Calculated properties

## altaite (lead monotelluride), (111) surface plane, a half layer of Pb termination above Te
r²SCAN+rVV10 results
tensile surface stress τ averaged over in-plane directions: 0.3 N/m

## Sc2ZrN(101) surface (space group Immm), Sc termination above ZrN
r2SCAN results
tensile surface stress τ averaged over in-plane directions: 0.5 N/m

## TaAgAu(101) surface (space group P4/nmm), a half layer of Au termination above TaAg
r2SCAN results
tensile surface stress τ averaged over in-plane directions: 1.4 N/m

## Sr2MoO4 (space group Pbca), (001) surface, ending in half a plane of O over O, Sr2Mo, O, 2 O and O
r²SCAN+U results
tensile surface stress τ averaged over in-plane directions: 0.3 N/m

## TiRuSi (space group Ima2), (110) surface, ending in half a plane of Ru over Ti
r2SCAN results
tensile surface stress τ averaged over in-plane directions: -0.8 N/m

## Pd5GaP(101) surface (space group P4/mmm), a half layer of Pd termination above Pd and Pd
r2SCAN results
tensile surface stress τ averaged over in-plane directions: 1.7 N/m

## ScPtGa(100) surface (space group Pnma), Sc termination above Ga
r2SCAN results
tensile surface stress τ averaged over in-plane directions: 0.7 N/m

## titanium(010) surface (space group Fmmm), Ti termination above Ti
r2SCAN results
tensile surface stress τ averaged over in-plane directions: 1.3 N/m

## NiIr2F9(01-12) surface (space group P321), IrF3 termination above F
r2SCAN results
tensile surface stress τ averaged over in-plane directions: -1.2 N/m

## Ti3Ge (space group I-4), (100) surface, ending in Ti over Ge and Ti
r2SCAN results
tensile surface stress τ averaged over in-plane directions: 1.8 N/m

## MnSnF6 (space group R-3), (10-14) surface, ending in F over F
r²SCAN+U results
tensile surface stress τ averaged over in-plane directions: 0.4 N/m

## La3Si3Cl2(51-2) surface (space group C2/m), SiCl termination above La2Si2Cl
r²SCAN+rVV10 results
tensile surface stress τ averaged over in-plane directions: 0.7 N/m

## CaBe2Ge2-type YIr2Si2(101) surface, a half layer of Y termination above IrSi
r2SCAN results
tensile surface stress τ averaged over in-plane directions: 2.4 N/m

## DyPd2Ga(001) surface (space group Pnma), 2 Pd termination above DyGa
r2SCAN results
tensile surface stress τ averaged over in-plane directions: 0.7 N/m

## Gd3CI3(001) surface (space group P21/m), 2 I termination above Gd
r²SCAN+rVV10 results
tensile surface stress τ averaged over in-plane directions: 0.1 N/m

## FeSi-type PtGa(100) surface, PtGa termination above PtGa
r2SCAN results
tensile surface stress τ averaged over in-plane directions: 1.8 N/m

## BaCrN3(10-1) surface (space group P21/m), N termination above Ba
r2SCAN results
tensile surface stress τ averaged over in-plane directions: 0.7 N/m

## Pb(AsF6)F(101) surface (space group P-1), F termination above a half layer of F, a half layer of F, AsF, F and F
r²SCAN+rVV10 results
tensile surface stress τ averaged over in-plane directions: 0.4 N/m

## NaEu(C2O4)(SO3)·3H2O (space group P-1), (01-1) surface, ending in half a plane of H over H
r²SCAN+rVV10 results
tensile surface stress τ averaged over in-plane directions: -0.1 N/m

## ordered inverse spinel dizinc stannate(100) surface (space group P4122), a half layer of Zn2O4 termination above ZnSn
r2SCAN results
tensile surface stress τ averaged over in-plane directions: 0.3 N/m

## antifluorite Mg2Ge (space group Fm-3m), (110) surface, ending in Mg2Ge over Mg2Ge
r2SCAN results
tensile surface stress τ averaged over in-plane directions: 0.4 N/m

## Y6VO12(21-31) surface (space group R-3), O termination above O and 2 O
r2SCAN results
tensile surface stress τ averaged over in-plane directions: 1.7 N/m

## AlB2-type zirconium boride(10-11) surface, B termination above Zr
r2SCAN results
tensile surface stress τ averaged over in-plane directions: 2.8 N/m

## orthorhombic SrIrO3(001) surface, a half layer of Sr2Ir2 termination above O
r2SCAN results
tensile surface stress τ averaged over in-plane directions: 0.3 N/m

## MgCuP(100) surface (space group Pnma), Mg termination above Cu
r2SCAN results
tensile surface stress τ averaged over in-plane directions: -0.3 N/m

## TbAl4 (space group Imma), (011) surface, ending in half a plane of Al over Tb
r2SCAN results
tensile surface stress τ averaged over in-plane directions: 0.2 N/m

## rock salt lanthanum monoantimonide(110) surface (space group Fm-3m), a half layer of LaSb termination above LaSb
r²SCAN+rVV10 results
tensile surface stress τ averaged over in-plane directions: 0.5 N/m

## Ta2FeB2 (space group P4/mbm), (100) surface, ending in half a plane of Fe over B
r2SCAN results
tensile surface stress τ averaged over in-plane directions: 2.8 N/m

## cubic perovskite YRh3B(110) surface, a half layer of Rh termination above YRhB
r2SCAN results
tensile surface stress τ averaged over in-plane directions: 2.1 N/m

## Co2Ni3Cu (space group P4/mmm), (100) surface, ending in half a plane of Co2Cu over 3 Ni
r2SCAN results
tensile surface stress τ averaged over in-plane directions: 1.7 N/m

## Nb3B3C (space group Cmcm), (001) surface, ending in Nb3B3C over Nb3B3C
r2SCAN results
tensile surface stress τ averaged over in-plane directions: 2.6 N/m

## K2AuSb(110) surface (space group Cmcm), a half layer of K termination above Sb
r²SCAN+rVV10 results
tensile surface stress τ averaged over in-plane directions: -0.1 N/m